Simulation summary

Task: estimate the PBE result for hexagonal Ca₆MnN₅ [P6₃/mcm] (collinear AFM, moments changing sign from one (0001) plane to the next) (remark: doubtful: it includes the strain energy of another functional's geometry).
Answer: energy difference ΔE with respect to the ferromagnetically initialised state -3.01 meV per Mn atom

Q: What does r²SCAN give for cubic MgMn₂Se₄ [Fd3̄m] (spin polarization neglected) (remark: doubtful: it includes the strain energy of another functional's geometry)?
A: The energy difference ΔE with respect to the ferromagnetically initialised state is 1699 meV per Mn atom.